Simulation summary

HSEsol gives ordered Zr$_{0.8}$Hf$_{0.2}$O$_{2}$ (space group R$\bar{3}$m) (+2% biaxial strain in the (0001) plane) a calculated E$_{gap}$ of 5.0 eV.

PBE gives Ga$_{4}$NiFeLa$_{2}$ (space group Amm2) a calculated E$_{gap}$ of 0.0 eV.

optB88-vdW predicts that defect chalcopyrite cadmium indium telluride (space group I$\bar{4}$) has a calculated E$_{gap}$ of 0.7 eV. In the lab, it shows a band gap of 1.15 eV (293 K, indirect, unpolarized, optical absorption).

PBE gives ordered Al$_{0.5}$Ga$_{0.5}$Sb (space group P4/mmm) a calculated E$_{gap}$ of 0.0 eV.

LDA predicts that Ni$_{2}$FeBe (space group P4/mmm) has a calculated E$_{gap}$ of 0.0 eV.

r2SCAN0 gives h-scandium(III) nitride (space group P6$_{3}$/mmc) a calculated E$_{gap}$ of 2.5 eV. In experiments on ScN (Fm-3m), the band gap is 0.9 eV.

r2SCAN gives fluorite CdF2 (space group Fm-3m) (on the lattice of CaF2) a calculated E$_{gap}$ of 3.7 eV. Experimentally, unstrained CdF2 (cubic fluorite, Fm-3m) has a band gap of 8.0 eV.

RPBE gives VWO$_{4}$ (space group Cmmm) (at 8 GPa) a calculated E$_{gap}$ of 0.0 eV.